Calculated properties

When the Zn–F complex (Zn_Ga–F_i) in gallium mononitride (charge -1, spin 1/2, about Cs symmetry, nucleus: Ga with 4 N at 1.94 to 1.95 Å, 4.14 Å from the atom with the most spin, mean of 2 alike) is calculated with r²SCAN on HSE06 geometries, the e²qQ/h for ⁶⁹Ga is 1.72 MHz and the Voronoi spin population of the atom is 0.002 electrons.
We ran r2SCAN meta-GGA on interstitial N next to a vacancy of Sc in Al3Sc (Pm-3m) and found that its relaxation volume in a 216-site supercell is -4.1 Å^3, its separation between the defect atom and its nearest Al neighbour is 1.96 Å, its distance from the N defect atom to the center of the vacant site is 1.96 Å and its QTAIM charge of the N defect atom is -2.70 e.
We ran transition-state theory on r²SCAN+rVV10 with PBEsol's prefactor on a single Zn adatom at a triangular-microfacet step edge (B step) on the (111) face of Rh (remark: this method missed its lab check on barriers; the slab's magnetism may be an artefact) and found that its single-path rate of terrace migration by hopping at 25 °C is 1.8e+10 s⁻¹ and its single-path rate of terrace migration by hopping at 100 °C is 4.7e+10 s⁻¹.
We ran r2SCAN meta-GGA on an O atom (bonded to 2 In and 2 Zn; 2.90 Å from the defect) at interstitial H (charge +1; as a hydroxyl; nearest metals Zn at 2.2 Å, In at 2.5 Å, Zn at 2.5 Å, In at 2.5 Å and In at 2.6 Å) in amorphous In-Ga-Zn oxide (In:Ga:Zn = 5:1:6) (remark: not checked against measurements; a learned potential made the glass; without the cell's charged background, about 0.2 eV higher per unit of positive charge; with the core hole its sign may differ) and found that its O 1s binding energy shift in the initial-state approximation, relative to the O mean in the pristine film is -0.08 eV and its change in the atom's initial-state O 1s binding energy on introducing the defect is 0.20 eV.